TiV2Se4 (C2/m) / r2SCAN / formation energy -1.14 eV per atom